Simulation summary

We ran HSE06 (partly with r2SCAN force constants) + T-matrix and Boltzmann transport on a Cl_O center in beta-gallium sesquioxide (threefold (two octahedral Ga neighbors) O site, charge +1, no free-carrier scattering, 1e20 defects/cm³) (remark: the same calculation in r2SCAN missed its lab check on dopants that give free carriers; the longest shear waves are probably too slow) and found that its mean phonon-defect scattering rate from the mass change alone (1 THz) is 0.0059 ns⁻¹.

When an isolated Rb⁰–Pd⁰ atom pair (lowest electronic state found, classical scattering by the repulsive part of the potential, Rb striking Pd at rest, by laboratory energy) is calculated with scalar-relativistic r2SCAN (remark: not checked against measurements), the nuclear stopping cross section (at 180 eV) is 413 eV Å², the nuclear stopping cross section (at 541 eV) is 808 eV Å², the nuclear stopping cross section (at 1803 eV) is 1530 eV Å² and the nuclear stopping cross section (at 5409 eV) is 2400 eV Å².

When the reaction O-H* + Mo(cht)(CO)3 → O-Mo(CO)3(cht·H)* (Mo(cht)(CO)3 = tricarbonyl(cycloheptatriene)molybdenum) on TiN(111), with a full layer of O in the places of the next N, and H on one O in three (0.93 nm² cell) is calculated with RPBE//r2SCAN+rVV10 (remark: not checked against measurements; a structure isn't fully relaxed), the reaction energy (from the separated reactants to the adsorbed products, with the surface annealed) is 1.13 eV.

We ran HSE06 ΔSCF on the mean line of the regular O atoms inside the amorphous SiO2 in a stack of ZrO2 on SiO2 (both amorphous) (remark: one small model of the interface; includes this model's interface dipole) and found that its core-level O 1s binding-energy shift (relative to the mean line inside the amorphous ZrO2) is 1.91 eV.

When a Zn atom (neighbours O at 1.91, 1.93 and 1.98 Å; H at 1.80 Å; nearest metal Zn at 2.67 Å; 1.8 Å from the defect) at interstitial H (charge 0; as H on metal; nearest metals Zn at 1.8 Å, Zn at 1.8 Å, Ga at 2.5 Å, Zn at 2.9 Å and Zn at 3.0 Å) in amorphous multicomponent oxide with In, Ga and Zn cations in a mole ratio of 1:1:2 is calculated with r²SCAN (remark: a learned potential made the glass; the structure isn't a minimum in HSE06; this form is never the stable one in HSE06), the net s spin on the atom (in its PAW sphere) is -0.009 electrons, the net p spin on the atom (in its PAW sphere) is 0.016 electrons and the net d spin on the atom (in its PAW sphere) is 0.052 electrons.

When a surface Ni atom (bonded to 4 Si, and to Cl of the adsorbate; 0.2 Å above the adsorbate-free surface's top heavy atom) beside intact adsorbed SiH3Cl on bare NiSi(010), in the setting Pnma, whose b is the shortest axis (coverage 0.89 per nm²) is calculated with RPBE ΔSCF on r2SCAN+rVV10 geometries (remark: its lab check passed, but had no case like this; the thin slab distorts; the surface is metastable, as it has a lower form; partly dissociated, with a bond stretched by over 18%; at best metastable, as a reacted form is lower), the core-level Ni 2p3/2 binding-energy shift (relative to the substrate's own line) is -0.80 eV.

When NbSi2-on-NbSi2(10-12) thermal ALD (Si-terminated starting surface, NbCl5 pulse then SiH4 pulse) (doses: 10 Pa for 2 s then 100 Pa for 10 s, with 5 s purges) is calculated with a mean-field microkinetic model on RPBE//rev-vdW-DF2 (worse than guessing on published processes) (remark: this model missed its lab check; some by-products' volatility is assumed; saturation is unsure, as dense layers rebuild the surface; self-limited growth), the net Nb growth per cycle (200 °C) is 0.33 atoms/nm², the net Si growth per cycle (200 °C) is 0.66 atoms/nm², the net Nb growth per cycle (300 °C) is 3.6 atoms/nm² and the net Si growth per cycle (300 °C) is 7.3 atoms/nm².

We ran ωB97X-D3(BJ) on gaseous LiH⁺ (doublet, in loosely held pieces, cation of: lithium hydride) and found that its Hirshfeld charge on the Li atom is 0.87 e, its Hirshfeld charge on the H atom is 0.13 e, its Hirshfeld spin population on the Li atom is 0.13 and its Hirshfeld spin population on the H atom is 0.87.

We ran a collision-limit estimate on ωB97M-V//PBE0-D3(BJ) on the gas-phase reaction GaCl2(OMe) → GaCl2 + OMe (remark: not checked against measurements) and found that its log10 of an upper bound on the high-pressure rate constant in s⁻¹ (200 °C) is -19.8, its log10 of an upper bound on the high-pressure rate constant in s⁻¹ (300 °C) is -13.1 and its log10 of an upper bound on the high-pressure rate constant in s⁻¹ (400 °C) is -8.4.

We ran transition-state theory on rev-vdW-DF2//r2SCAN+rVV10 on the reaction HfCl4 → HfCl3* + Cl* on wurtzite CoO(0001) with 5.7 bridging OH per nm² (a model of cobalt's native oxide) (1.40 nm² cell, gas at 10 Pa) (remark: this method missed its lab check on sticking probabilities; this method nearly closes the oxide's gap) and found that its log10 of the reverse rate constant in s⁻¹ (250 °C) is 5.0 and its log10 of the reaction probability per collision (250 °C) is 0.0.

We ran ωB97M-V//r2SCAN+rVV10 on the etch step (*Si)SiCl3 → *SiCl + SiCl2(g) (SiCl2 leaving; once the site has reacted with 2 HCl) on Si(100)-(2×1) passivated with one H per dimer atom (two per dimer) (1.18 nm² cell) (remark: not checked against measurements) and found that its reaction energy (to the adsorbed products, before desorption) is 1.36 eV.

We ran r²SCAN on an O atom (bonded to 2 In, 1 Ga and 1 Zn; 2.65 Å from the defect) at an O vacancy holding two H (charge +2; as one H on metal and a hydroxyl; the missing O was bonded to 1 Ga and 2 Zn; nearest metals Ga at 1.8 Å, Zn at 2.5 Å, Zn at 2.8 Å, In at 3.1 Å and Ga at 3.7 Å) in low-density amorphous structure of InGaZnO4 at 4.75 grams per cubic centimetre (remark: not checked against measurements; a learned potential made the glass; without the cell's charged background, about 0.2 eV higher per unit of positive charge; with the core hole its sign may differ) and found that its initial-state O 1s binding-energy shift (relative to its element's mean in the defect-free film) is 0.63 eV and its initial-state O 1s binding-energy shift (relative to the same atom without the defect) is 0.26 eV.

When Ta_5 on the (101) face of α-cristobalite SiO2, single silanol number 4.9 OH/nm² is calculated with r2SCAN+rVV10 (remark: this method missed its lab check; reactions weren't searched for, so a lower one may exist), the energy of a form that breaks surface bonds, relative to the lowest intact form is -3.92 eV.

We ran HISS on the fluorine-on-oxygen substitutional defect in amorphous indium-gallium-zinc oxide (In:Ga:Zn molar ratio of 2:1:3) (mean over sites, Fermi level at the conduction band minimum, against ½F2 and ½O2) (remark: a learned potential made the glass; not checked against measurements) and found that its formation energy (charge +1) is -0.88 eV.

We ran PBE0-D3(BJ)//ωB97X-D3(BJ) on the gas-phase ion-pair formation e⁻ + HMe-amd → CH3NHC(CH3)NCH2⁺ + H⁻ + e⁻ (parent molecule: N,N'-dimethylacetamidine) (remark: not checked against measurements) and found that its thermochemical threshold energy at 0 K is 8.64 eV.

When the Rh2Si-terminated MnP-type RhSi(101) / 4 atomic planes of hcp Ru(0001) / Rh2Si-terminated MnP-type RhSi(101) junction (listed from the bottom up, matched at 3:12:3 surface cells, strained by up to 2.8%, close-packed rows parallel, the two leads twinned) is calculated with r²SCAN (remark: an idealized interface), the interlayer spacing (between the Ru and the upper RhSi) is 2.43 Å, the shortest Ru-Si distance (between the Ru and the upper RhSi) is 2.33 Å and the shortest Ru-Rh distance (between the Ru and the upper RhSi) is 2.66 Å.